DFT results

Compound & Case & Method & Remark & Result \\
\hline
α-cristobalite SiO2 (101) with silanol number αOH = 4.9 nm⁻² (single silanols) & surface O atom (bonded to H and Si, and to Al of the adsorbate; donating an H bond to O; 0.1 Å below the adsorbate-free surface's top heavy atom) beside the adsorbed product of the step O-H* + AlCl3 → O-AlCl2* + HCl, surface coverage 0.61 nm⁻² & PBEsol ΔSCF on r2SCAN+rVV10 geometries & its lab check passed, but had no case like this; the product may have lower forms & oxygen 1s ionisation energy referred to the adsorbate-free surface's vacuum level after calibration against a single measured line 540.08 eV; ΔBE(O 1s) vs. the substrate peak 2.14 eV \\
hydroxylated m-HfO2(-111) with terminal and bridging OH coverages of 2.3 and 2.3 nm⁻² & surface O atom (bonded to Hf, and to Hf of the adsorbate; 0.3 Å above the adsorbate-free surface's top heavy atom) beside the adsorbed product of the step O-H* + O-Hf(C5H5)(NMe2)2* → (O)2Hf(C5H5)(NMe2)* + HNMe2 (earlier: HfCp(NMe2)3 binds at O-H and loses NMe2 as HNMe2), surface coverage 0.76 nm⁻² & PBEsol ΔSCF on r2SCAN+rVV10 geometries & its lab check passed, but had no case like this; the product may have lower forms & oxygen 1s ionisation energy referred to the adsorbate-free surface's vacuum level after calibration against a single measured line 534.17 eV; ΔBE(O 1s) vs. the substrate peak -1.17 eV \\
bare rutile-phase GeO2 (110) substrate & - & HSE06 ΔSCF on r2SCAN+rVV10 geometries & its lab check passed, but had no case like this & binding energy Eb of the 1s level of interior oxygen approximately 6 Å deep (with respect to the vacuum level, aligned to one measured peak) 538.06 eV \\
hydroxylated α-Al2O3(0001) slab carrying 15.3 bridging OH groups per square nanometer of surface & surface O atom (bonded to H and Al, and to Al of the adsorbate; donating 2 H bonds to O; 0.2 Å above the adsorbate-free surface's top heavy atom) beside the adsorbed product of the step (O)2AlMe* + H2O → (O)2Al(OH)* + CH4 (earlier: AlMe3 monomer binds at O-H and loses Me as CH4, then the grafted group loses Me as CH4 to another O-H), surface coverage 0.73 nm⁻² & PBEsol ΔSCF on r2SCAN+rVV10 geometries & its lab check passed, but had no case like this; the product may have lower forms & oxygen 1s ionisation energy referred to the adsorbate-free surface's vacuum level after calibration against a single measured line 536.36 eV; ΔBE(O 1s) vs. the substrate peak 2.01 eV \\
bare hexagonal La2O3(0001) & surface O atom (bonded to 6 La; 2.0 Å below the adsorbate-free surface's top heavy atom) beside the adsorbed product of the step MoO2Cl2 → MoO2Cl* + Cl*, coverage 0.83 per nm² & PBEsol ΔSCF on r2SCAN+rVV10 geometries & its lab check passed, but had no case like this; the product may have lower forms; a little less sure, as it converged slowly & oxygen 1s ionisation energy referred to the adsorbate-free surface's vacuum level after calibration against a single measured line 533.04 eV \\
4H-SiC(0001), with one OH on each top Si atom & surface O atom (bonded to H, and to O of the adsorbate; accepting an H bond from O, donating an H bond to O; 0.9 Å above the adsorbate-free surface's top heavy atom) beside reacted atomic O (turned into HO2 (with OH from the slab, on Si)), coverage 1.02 per nm² & HSE06 ΔSCF on r2SCAN+rVV10 geometries & an idealized termination; other products may be lower; less sure, as electrons probably drifted into a level that the hole pulls down & oxygen 1s ionisation energy referred to the adsorbate-free surface's vacuum level after calibration against a single measured line 538.19 eV \\
bare (110) face of NiAl & O atom (in CO; bonded to C) of reacted Mo(CO)6 (split into C5MoO5 (on Al and Ni) and CO (on Ni)), surface coverage 1.08 nm⁻² & RPBE ΔSCF on r2SCAN+rVV10 geometries & its lab check passed, but had no case like this; other products may be lower & binding energy of the O 1s photoemission line (zero at the Fermi level, calibrated using one measured line) 532.29 eV \\
Ir(111)-(2×2)-O (θ = 1/4, fcc sites) & surface O atom (bonded to Ir, and to Hf of the adsorbate; 0.8 Å above the adsorbate-free surface's top heavy atom) beside intact adsorbed HfI4, surface coverage 0.98 nm⁻² & PBEsol ΔSCF on r2SCAN+rVV10 geometries & its lab check passed, but had no case like this; partly dissociated, with a bond stretched by over 18%; at best metastable, as a reacted form is lower; a bond of the surface opens & binding energy of the O 1s photoemission line (zero at the Fermi level, calibrated using one measured line) 529.44 eV \\
pristine Mo(110) & O atom (bonded to 2 H, and to Mo of the surface) of intact adsorbed H2O, surface coverage 0.89 nm⁻² & PBEsol ΔSCF on r2SCAN+rVV10 geometries & at best metastable, as a reacted form is lower & binding energy of the O 1s photoemission line (zero at the Fermi level, calibrated using one measured line) 533.55 eV \\
amorphous Al2O3 between Mo(110) electrodes & O atom (bonded to 4 Al at 1.82 to 2.08 Å; 3.1 Å into the amorphous Al2O3 from the electrode's outer plane) in a stack & r2SCAN ΔSCF & atoms' shifts narrowly missed their lab check; one small model of the interface; the stack has a lower, rebuilt form; the oxide's binding energies are probably too high & oxygen 1s photoelectron binding energy Eb below the Fermi level, calibrated to one experimental reference line 531.45 eV \\
Si(100)-(2×1), with one H on each dimer atom & O atom (in O3Ru; bonded to Ru, and to Si of the surface) of reacted RuO4 (split into O2Ru (on Si) and 2 × O (on Si)), coverage 0.85 per nm² & HSE06 ΔSCF on r2SCAN+rVV10 geometries & its lab check passed, but had no case like this; other products may be lower & oxygen 1s ionisation energy referred to the adsorbate-free surface's vacuum level after calibration against a single measured line 534.31 eV \\
gaseous formic acid (HCOOH) & O atom (bonded to C), isolated-molecule calculation & RPBE ΔSCF on r2SCAN+rVV10 geometries & - & O 1s ionization potential (IP, relative to vacuum, aligned to one experimental line) 538.80 eV; O 1s chemical shift referenced to the oxygen atom bonded to 2 H in the free H2O molecule -1.10 eV \\
pristine W(110) & O atom (bonded to H and C, and to W of the surface) of intact adsorbed MeOH, surface coverage 0.88 nm⁻² & r2SCAN ΔSCF on r2SCAN+rVV10 geometries & its lab check passed, but had no case like this & binding energy of the O 1s photoemission line (zero at the Fermi level, calibrated using one measured line) 533.56 eV \\
clean anatase-TiO2(101) slab & surface O atom (bonded to Ti, and to Mo of the adsorbate; 1.1 Å above the adsorbate-free surface's top heavy atom) beside the adsorbed product of the step MoO2Cl* → MoO2* + Cl* (earlier: MoO2Cl2 dissociates at its bond to Cl), surface coverage 0.86 nm⁻² & HSE06 ΔSCF on r2SCAN+rVV10 geometries & its lab check passed, but had no case like this; the product may have lower forms & oxygen 1s ionisation energy referred to the adsorbate-free surface's vacuum level after calibration against a single measured line 535.92 eV; ΔBE(O 1s) vs. the substrate peak 0.28 eV \\
pristine Cu(111) & O atom (bonded to H and C) of intact adsorbed acetic acid, surface coverage 1.14 nm⁻² & RPBE ΔSCF on r2SCAN+rVV10 geometries & - & binding energy of the O 1s photoemission line (zero at the Fermi level, calibrated using one measured line) 533.44 eV \\
hydroxylated wurtzite ZnO(0001) surface with 5.6 OH per nm² in bridge sites & surface O atom (bonded to Zn, and to Mo of the adsorbate; accepting an H bond from O; 0.6 Å above the adsorbate-free surface's top heavy atom) beside intact adsorbed MoO2Cl2, surface coverage 0.92 nm⁻² & HSE06 ΔSCF on r2SCAN+rVV10 geometries & its lab check passed, but had no case like this; the slab has an unscreened polarization field; partly dissociated, with a bond stretched by over 18%; the slab's own field lowers the top's lines by roughly 0.2 eV against the substrate's; a bond of the surface opens & oxygen 1s ionisation energy referred to the adsorbate-free surface's vacuum level after calibration against a single measured line 533.91 eV; ΔBE(O 1s) vs. the substrate peak 0.79 eV \\